DFT results

Task: estimate the harmonic transition-state theory on r²SCAN+rVV10//rev-vdW-DF2 result for splitting of chemisorbed HF into fluorine and hydrogen adatoms on Mo(110) pre-covered by fluorine at 10.7 atoms/nm² (1.12 nm² cell) (remark: the same calculation in rev-vdW-DF2 missed its lab check on clean surfaces' barriers; an adsorbed state may be short-lived; the layer has a lower arrangement that the search missed; the layer rearranges into a higher form than its reference, and a lower one may exist).
Answer: log10 of the forward rate coefficient in s⁻¹ at 200 °C 9.6, log10 of the forward rate coefficient in s⁻¹ at 300 °C 10.3 and log10 of the forward rate coefficient in s⁻¹ at 400 °C 10.8